Computed values

optB88-vdW predicts that ordered Hf0.5Zr0.5Cl4 in P2 has a Voigt–Reuss–Hill shear modulus of 8.86 GPa, an isotropic Young's modulus in the Voigt–Reuss–Hill (VRH) scheme of 22.64 GPa, a maximum phonon frequency at Γ (simulation cell) of 396.6 cm-1 and a mixing enthalpy with respect to P2/c HfCl4 and P2/c ZrCl4 of -0.156 meV/atom.

In experiments on bulk ZnSe (wurtzite, P63mc), the band gap is 2.8 eV (300 K, direct). HSEsol predicts that the (10-10) face of wurtzite zinc selenide (6.9 Å thin film) has a calculated E_gap of 2.88 eV.